Calculations on a C atom (in a molecule with no bond to the surface; bonded to 3 H and C) of intact adsorbed SiMe3(OEt) on a-SiO<sub>2</sub> functionalized with OH at 4.1 groups/nm² (adsorbate coverage of 0.69 per nm²) with PBEsol ΔSCF on r2SCAN+rVV10 geometries (remark: not checked against measurements; one small patch, and a learned potential made the glass; the surface is metastable, as it has a lower form) yield a core-level C 1s binding-energy shift (relative to C bonded to 3 H and C in gaseous SiMe3(OEt)) of -0.27 eV.